Computed values

SnFeMn2O6 in P1 / r2SCAN+U / Sn 5p orbital occupancy per atom 0.9 / occupied Sn 5p band center relative to the valence band maximum -5.70 eV / O 2p orbital occupancy per atom 5.1 / occupied O 2p band center relative to the valence band maximum -4.22 eV
CoMgP4O12 in C2/c / r2SCAN+U shifted to the HSE06 gap / n∞ 1.61 / electronic dielectric constant 2.58 / index of refraction at 589 nm 1.62 / optical birefringence (λ → ∞) 0.027 / Δn at 589 nm 0.029 / Abbe number Vd 77
HfZrCuZn in P4mm / r2SCAN / net magnetic moment μ 0.20 μB/atom
KZrCl14 in P1 / r2SCAN+rVV10 / opposite-spin valence band edge below the VBM 0.02 eV / energy separation between the spin-up and spin-down conduction band minima 2.24 eV
CeLi2N2 in P-3m1 / r2SCAN with spin–orbit coupling / hole-band spin splitting 0.00 meV / valence-band linear Rashba/Dresselhaus spin-splitting coefficient 0.00 eV Å / conduction band spin-splitting energy 0.00 meV / conduction band spin splitting parameter αc 0.00 eV Å
MgMnCu4 in F-43m / r2SCAN / d ln μ/d ln V of the magnetic moment μ 0.24 / B 114 GPa
CrLi3Cl6 in R-3 / r2SCAN+U / principal EFG component Vzz at the Li site -0.035 ×10²¹ V/m² / Li-site field-gradient asymmetry parameter 0.64 / magnitude of the Li quadrupole coupling constant 0.034 MHz / position of the highest-frequency peak in the lithium NQR spectrum 0.018 MHz
RuO2F2 in P4_12_12 / r2SCAN / magnitude of the O quadrupole coupling constant 3.00 MHz / position of the highest-frequency peak in the oxygen NQR spectrum 0.872 MHz / principal EFG component Vzz at the F site 15.6 ×10²¹ V/m² / F-site field-gradient asymmetry parameter 0.14